DFT results

Pm-3m KHgF3(100) on P42/mnm SnO2(100) / r2SCAN+rVV10 with HSE06 band edges / ΔEv (KHgF₃ relative to SnO₂): 0.684 eV / ΔEc (KHgF₃ relative to SnO₂): -0.00130 eV
Ca₃V₂O₈(100) [C2/m] on top of LiC(011) [Immm] / r2SCAN+rVV10 with HSE06 band edges / ΔEv (Ca₃V₂O₈ relative to LiC): -1.30 eV / ΔEc (Ca₃V₂O₈ relative to LiC): -0.942 eV
GeTe(110) [Fm-3m] on top of Sr₂SnS₄(010) [Ama2], coincidence cell 2 / r2SCAN+rVV10 with HSE06 band edges / ΔEv (GeTe relative to Sr₂SnS₄): 1.67 eV / ΔEc (GeTe relative to Sr₂SnS₄): -1.64 eV
Ag₂BaSnSe₄(001) [I222] on top of CaMnO₃(010) [Pnma] / r2SCAN+rVV10 with HSE06 band edges / ΔEv (Ag₂BaSnSe₄ relative to CaMnO₃): 2.29 eV / ΔEc (Ag₂BaSnSe₄ relative to CaMnO₃): 1.26 eV
AgAlS₂(101) [I-42d] on top of CaF₂(110) [Fm-3m], coincidence cell 2 / r2SCAN+rVV10 with HSE06 band edges / ΔEv (AgAlS₂ relative to CaF₂): 4.65 eV / ΔEc (AgAlS₂ relative to CaF₂): -1.65 eV
Pnma SrSnO3(010) on Fd-3m Ge(100) / r2SCAN+rVV10 with HSE06 band edges / ΔEv (SrSnO₃ relative to Ge): -3.11 eV / ΔEc (SrSnO₃ relative to Ge): -0.211 eV
B₆As(10-11) [R-3m] on top of YNiBi(110) [F-43m] / r2SCAN+rVV10 with HSE06 band edges / ΔEv (B₆As relative to YNiBi): -2.45 eV / ΔEc (B₆As relative to YNiBi): 0.725 eV
P42/mnm MnF2(110) on C2/m HgCdO2(100) / r2SCAN+rVV10 with HSE06 band edges / ΔEv (MnF₂ relative to HgCdO₂): -0.833 eV / ΔEc (MnF₂ relative to HgCdO₂): 2.13 eV
Ge₂Sb₂Te₅(0001) [P-3m1] on top of HfS₃(001) [P2₁/m] / r2SCAN+rVV10 with HSE06 band edges / ΔEv (Ge₂Sb₂Te₅ relative to HfS₃): 1.69 eV / ΔEc (Ge₂Sb₂Te₅ relative to HfS₃): 0.0857 eV
SrCN₂(01-12) [R-3m] on top of BaTiO₃(11-20) [R3m] / r2SCAN+rVV10 with HSE06 band edges / ΔEv (SrCN₂ relative to BaTiO₃): 0.767 eV / ΔEc (SrCN₂ relative to BaTiO₃): 1.51 eV
R-3m SmSI(0001) on I4/mcm SrS2(100) / r2SCAN+rVV10 with HSE06 band edges (remark: 4f levels left out) / ΔEv (SmSI relative to SrS₂): -2.01 eV / ΔEc (SmSI relative to SrS₂): -1.21 eV
CaSnO₃(100) [Pnma] on top of La₂Zr₂O₇(110) [Fd-3m] / r2SCAN+rVV10 with HSE06 band edges / ΔEv (CaSnO₃ relative to La₂Zr₂O₇): -0.702 eV / ΔEc (CaSnO₃ relative to La₂Zr₂O₇): -2.04 eV
AlP(110) [F-43m] on top of CaWO₄(001) [I4₁/a] / r2SCAN+rVV10 with HSE06 band edges / ΔEv (AlP relative to CaWO₄): 2.95 eV / ΔEc (AlP relative to CaWO₄): -0.370 eV
SnO₂(100) [P4₂/mnm] on top of SiO₂(001) [I-42d] / r2SCAN+rVV10 with HSE06 band edges / ΔEv (SnO₂ relative to SiO₂): 0.568 eV / ΔEc (SnO₂ relative to SiO₂): -4.41 eV
Ba₂HfS₄(001) [I4/mmm] on top of TmOI(001) [P4/nmm] / r2SCAN+rVV10 with HSE06 band edges (remark: 4f levels left out) / ΔEv (Ba₂HfS₄ relative to TmOI): 1.76 eV / ΔEc (Ba₂HfS₄ relative to TmOI): -0.634 eV
Mg₂Sn(110) [Fm-3m] on top of KBr(100) [Fm-3m] / r2SCAN+rVV10 with HSE06 band edges / ΔEv (Mg₂Sn relative to KBr): 4.84 eV / ΔEc (Mg₂Sn relative to KBr): -0.635 eV
Pnma SrH2(001) on Cmc21 Ag2GeS3(010) / r2SCAN+rVV10 with HSE06 band edges / ΔEv (SrH₂ relative to Ag₂GeS₃): -0.296 eV / ΔEc (SrH₂ relative to Ag₂GeS₃): 2.29 eV
SrN₂O₆(100) [Pa-3] on top of Ge(100) [Fd-3m] / r2SCAN+rVV10 with HSE06 band edges / ΔEv (SrN₂O₆ relative to Ge): -5.03 eV / ΔEc (SrN₂O₆ relative to Ge): 0.0840 eV
Si(100) [Fd-3m] on top of Ge(100) [Fd-3m], coincidence cell 2 / r2SCAN+rVV10 with HSE06 band edges / ΔEv (Si relative to Ge): -0.902 eV / ΔEc (Si relative to Ge): -0.457 eV [observed: the interface of Si with Ge: valence band offset = 0.2 eV (Ge's edge is the higher, (111) face, probably less accurate; Ge vacuum-deposited on cleaved Si(111) 2x1, UPS), conduction band offset = 0.05 eV (in size, (001) face, Ge deposited by CVD on (001) Si, probably not pseudomorphic, reverse-bias capacitance)]
SrY₂O₄(001) [Pnma] on top of ScAlN₂(010) [Pmc2₁] [wurtzite (10-10)] / r2SCAN+rVV10 with HSE06 band edges / ΔEv (SrY₂O₄ relative to ScAlN₂): -2.38 eV / ΔEc (SrY₂O₄ relative to ScAlN₂): -1.29 eV
CaTe(100) [Fm-3m] on top of CdSe(10-10) [P6₃mc] / r2SCAN+rVV10 with HSE06 band edges / ΔEv (CaTe relative to CdSe): 0.423 eV / ΔEc (CaTe relative to CdSe): 0.990 eV
Mg₄Nb₂O₉(0001) [P-3c1] on top of CaMg₂N₂(0001) [P-3m1] / r2SCAN+rVV10 with HSE06 band edges / ΔEv (Mg₄Nb₂O₉ relative to CaMg₂N₂): -3.83 eV / ΔEc (Mg₄Nb₂O₉ relative to CaMg₂N₂): -1.89 eV
AgCuS(110) [Cmcm] on top of Si(110) [Fd-3m], coincidence cell 2 / r2SCAN+rVV10 with HSE06 band edges / ΔEv (AgCuS relative to Si): -0.0941 eV / ΔEc (AgCuS relative to Si): -0.0811 eV
MgTe(10-10) [P6₃mc] on top of SrMg₂Bi₂(10-11) [P-3m1] / r2SCAN+rVV10 with HSE06 band edges / ΔEv (MgTe relative to SrMg₂Bi₂): -1.69 eV / ΔEc (MgTe relative to SrMg₂Bi₂): 0.856 eV